When trigonal Lu2CBr2 (space group P-3m1) is calculated with HSE06+D3, the average volume per atom is 21.5 Å³/atom. We ran HSE06+D3 on rhombohedral tungsten telluride (space group R3m) (remark: without LO-TO splitting) and found that its highest phonon wavenumber at q = 0 (without LO–TO splitting) is 259 1/cm. We ran r2SCAN on hexagonal KGeAs (space group P6_3mc) and found that its hot-electron energy loss rate due to polar optical phonons is 0.160 eV/ps, its polar optical phonon (POP) emission time τem for hot electrons is 69.7 fs, its hot-carrier effective mass for electrons is 0.131 m0, its hot-hole cooling rate due to polar phonons is 0.304 eV/ps, its hot-hole mean free time for polar phonon emission is 36.7 fs and its hot-carrier effective mass (holes) is 0.486 m0. When cubic intermetallic LiAgGa2 (space group Fm-3m) is calculated with r2SCAN, the crystal density is 6.58 g/cc, the E_coh is 2.66 eV atom⁻¹ and the total density of states (TDOS) at EF is 0.275 per eV per atom. When RuPo2 (space group Pa-3) is calculated with r2SCAN, the E_f is -0.04 eV atom⁻¹. We ran r2SCAN+rVV10 on CuZnSn3P5 (space group P21) and found that its average volume per atom is 22.4 Å³/atom. We ran r2SCAN on orthorhombic CaAuAsO4 (space group Cmcm) and found that its maximum eigenvalue of the hole effective-mass tensor is 4.52 m0, its energy separation to the next band at the valence band maximum is 0.03 eV, its smallest vertical gap to the next band up among states near the conduction band edge is 2.03 eV, its minimum VB1–VB2 splitting over states near the VBM is 0.00 eV, its splitting between the spin-up and spin-down conduction band minima is 0.00 eV and its splitting between the spin-up and spin-down valence band maxima is 0.00 eV. When tetragonal intermetallic Li2Al3Sn (space group P4/mmm) is calculated with r2SCAN, the bulk resistivity at room temperature is 9.3 μΩ cm. When trigonal CaAl2C2 (calcium aluminum carbide) (space group P-3m1) is calculated with r2SCAN, with polar phonons by Feynman's polaron, the phonon-renormalised electron mass (Fröhlich polaron) is 0.453 m0 and the hole large-polaron effective mass is 0.887 m0. When hexagonal intermetallic NaSrHg2Pb2 (space group P-6m2) is calculated with PBE, the crystal density is 8.47 g/cc, the ΔE vs. competing phases is 25 meV atom⁻¹, the E_coh is 1.81 eV atom⁻¹ and the total density of states (TDOS) at EF is 0.43 per eV per atom. We ran anisotropic Eliashberg theory in PBEsol on tetragonal intermetallic RuSn2 (space group I4/mcm) and found that its superconducting transition temperature from anisotropic Eliashberg theory is 2.9 K. We ran r2SCAN on tetragonal Nb3Ge2 (niobium germanide) (space group P4/mbm) and found that its average volume per atom is 16.7 Å³/atom. When orthorhombic ordered Zr0.5Ti0.5O2 (space group Pca2_1) is calculated with r2SCAN, the static dielectric constant ε0 is 35.9. When Zr0.5Ti0.5O2 (Pbcn) is measured, the static permittivity is 42 (microwave range). We ran r2SCAN+rVV10, from the Fermi surface on Nb2PTe2 (space group R-3m) and found that its average plasma frequency is 3.44 eV. We ran r2SCAN+rVV10 on monoclinic ScGa2O3(OH)3 (space group Cm) and found that its magnetization M is 0.00 μB/atom. We ran r2SCAN, without spin-orbit coupling, averaged at 300 K on hexagonal CaIn2N2 (calcium indium nitride) (space group P6_3/mmc) and found that its average hole effective mass is 0.45 m0. We ran r2SCAN, averaged at 300 K on inverse spinel dizinc stannate (space group Imma) and found that its average hole effective mass is 2.26 m0. We ran r2SCAN on hexagonal Zr2HgN (zirconium mercury nitride) (space group P6_3/mmc) and found that its average volume per atom is 17.3 Å³/atom. When hexagonal intermetallic Ce3TiBi5 (space group P6_3/mcm) is calculated with a learned potential, at 300 K with vibrations, on a structure that the potential relaxed and DFT didn't, the volume at 300 K from a machine-learned potential including vibrational effects is 28.46 Å³/atom. We ran r2SCAN on trigonal intermetallic Li5Pb (space group P-3m1) and found that its crystal density is 3.56 g/cc, its E_coh is 2.07 eV atom⁻¹ and its total density of states (TDOS) at EF is 0.41 per eV per atom. When LiMg2Ga2 (space group P4/mbm) is calculated with r2SCAN, the solar absorptivity of a planar surface is 28 %, the −ε′/ε″ (250 nm) is 1.70, the 250 nm reflectivity is 70 % and the visible light transmittance of a film 10 nm thick is 15 %. We ran r2SCAN+rVV10 on InTe (space group P3m1) and found that its magnetization M is 0.00 μB/atom. We ran PBEsol on hexagonal CaBC7 (space group P-6m2) (wavelength: 633, thickness: 10) and found that its reflectance difference between polarizations at 633 nm is 7 points. When SnCl2F2 (space group I4/mmm) is calculated with rev-vdW-DF2, the magnetization M is 0.00 μB/atom. We ran r2SCAN on KBaTiTaO6 (space group R3m) and found that its static dielectric constant ε0 is 71.8. We ran r2SCAN+rVV10 on orthorhombic Cs2SiP2 (space group Ibam) and found that its lowest zone-centre optical mode frequency is 43 1/cm and its maximum phonon frequency ω_max at Γ (with NAC) is 482 1/cm. When stillwellite-type LBGO (space group P3_1) is calculated with HSE06, the theoretical energy band gap is 6.09 eV. When hexagonal Sr2Au2GaSi (strontium gold gallium silicide) (space group P-6m2) is calculated with r2SCAN, the theoretical energy band gap is 0.00 eV. We ran r2SCAN on hexagonal KPb(CO3)F (space group P-6m2) and found that its crystal density is 4.62 g/cc, its ΔE vs. competing phases is 17 meV atom⁻¹ and its E_coh is 4.87 eV atom⁻¹. We ran r2SCAN with independent particles and HSE06's gap, at 589 nm on RbNbB2O6 (space group Pmn21) and found that its birefringence at 589 nm (if below the direct band gap) is 0.031 and its sub-direct-gap refractive index n(589 nm) is 1.79. When monoclinic Sr2LaTaO6 (strontium lanthanum tantalum oxide) (space group P2_1/c) is calculated with HSE06, the theoretical energy band gap is 5.32 eV. When orthorhombic ScNiC2 (scandium nickel carbide) (space group Amm2) is calculated with r2SCAN, the crystal density is 5.01 g/cc, the ΔE vs. competing phases is -12 meV atom⁻¹, the E_coh is 6.37 eV atom⁻¹ and the total density of states (TDOS) at EF is 0.29 per eV per atom.